Computed values

ordered Sn0.5Si0.5O2 (space group C2), uniaxially strained by +1.5% along [010] | PBEsol | theoretical E_g (direct) 2.976 eV
TiHf2SiO8 (space group I-4m2) | LDA | volume 11 Å^3/atom
Bi2MnCrYb (space group P3m1) | PET-OMat-S (machine-learned potential) (remark: doubtful: it relaxed to a cell whose proportions differ from the given one's by over 8%) | E_form 0.2 eV/atom
ZrTiCrN3 (space group Imm2), +2% biaxial (001) strain at constant perpendicular cell length | PBE | theoretical band-gap energy 0.0 eV